tantalum carbide TaC (#225), under [100] uniaxial tensile stress; r²SCAN (remark: past the first instability in r2SCAN); transverse strain (along [010], at 5% tensile strain): -0.7 %
wurtzite AlN (P63mc), Zr on Al's site next to interstitial N, charge -2, atom: Al with 5 N at 1.94 to 2.01 Å, 1.9 Å from the defect; r²SCAN ΔSCF (remark: such values missed their lab check, which had only other elements); core-level Al 2p binding-energy shift (relative to the perfect crystal): -1.27 eV; initial-state part of the Al 2p shift (relative to the perfect crystal): -1.14 eV; final-state (screening) part of the Al 2p shift (relative to the perfect crystal): -0.13 eV